Calculated properties

Task: estimate the DD-PBE0 on HSE06 geometries result for In_Ga-Li_Ga in wurtzite gallium nitride (charge -1, spin 1/2, about Cs symmetry, nucleus: Ga with 4 N at 1.88 to 1.97 Å, 3.85 Å from the atom with the most spin, mean of 2 alike).
Answer: nuclear quadrupole coupling constant (NQCC) of gallium-69 -19.9 MHz and spin density integrated over the atom's Voronoi cell -0.001 electrons